[GGA-PBEsol] FeAsSe [P21/c, No. 14], (010) face, t_film = 5.8 Å: surface energy = 1.29 J/m2
[BEEF-vdW] Rh3Y2Ge [R-3m, No. 166]: density of states N(E) averaged over approximately EF ± 0.4 eV = 0.533 states/eV per atom
[r²SCAN] MoW2Ta [Fm-3m, No. 225], (110) face, t_film = 6.7 Å: density of states N(E) averaged over approximately EF ± 0.2 eV = 0.973 states/eV per atom
[HSE] Co3ZnC [Pm-3m] (remark: doubtful: the cell isn't fully relaxed): density of states N(E) averaged over approximately EF ± 0.4 eV = 0.158 states/eV per atom, spin polarization near EF = -24.28 %, maximum local spin moment = 1.959 Bohr magnetons
[PET-OMat-S (machine-learned potential)] Ag2SnSiTe4 [Fmm2], neutral Ag vacancy, 32-atom cell, from the pure elements: energy of formation = 0.19 eV
[r²SCAN] Nb2TaTiN4 [P4mm, No. 99], point defect V_Ti^{×}, 32-atom simulation cell: mean outward relaxation of the nearest neighbours around the defect = 0.051 Å, maximum host-atom displacement = 0.193 Å
[r²SCAN] Ni5GeSi [P4/mmm, No. 123]: unit cell dimension a = 3.620 Å, length of lattice vector c = 6.130 Å
[PET-OMAD-S (machine-learned potential)] GaIn5N3PAs2 [Cm, No. 8]: longitudinal sound velocity vl (polycrystalline) = 4.602 km/s, polycrystalline transverse sound velocity = 2.314 km/s, Debye temperature derived from elastic moduli = 284.2 K
[GGA-PBEsol] Pb2MgSe3 [P-3m1, No. 164], (10-10) face, t_film = 7.2 Å: surface energy = 0.50 J/m2
[HSE] Sc5As2Se2 [Cmce, No. 64], vanadium substitutional on Sc (next to 4 As and 2 Se), sublattice concentration 1/20: density of states N(E) averaged over approximately EF ± 0.4 eV = 0.529 states/eV per atom
[HSE] CuNi2Ti [Pmmn, No. 59], (100) face, t_film = 8.3 Å: theoretical energy band gap = 0.00 eV
[r²SCAN] Al2Ga2Yb [I4/mmm, No. 139], (100) face, t_film = 8.3 Å (remark: doubtful): density of states N(E) averaged over approximately EF ± 0.2 eV = 1.305 states/eV per atom
[optB88-vdW] Al2In3N3P2 [Cm, No. 8], (010) face, t_film = 7.2 Å: valence band maximum below the vacuum level = 5.19 eV
[DFT-LDA] IrNb3 [Pm-3n, No. 223]: density of states N(E) averaged over approximately EF ± 0.4 eV = 0.772 states/eV per atom
[DFT-LDA] Zr6NO2 [Pnnm, No. 58], (001) face, t_film = 19.4 Å: density of states N(E) averaged over approximately EF ± 0.2 eV = 0.630 states/eV per atom
[GGA-PBEsol] Cd3SbBr3 [Pm, No. 6], point defect Hg_Cd (site 1 of 3), sublattice concentration 1/12: theoretical largest Eg near the Fermi energy = 0.571 eV, theoretical highest occupied to lowest unoccupied eigenvalue gap = 0.571 eV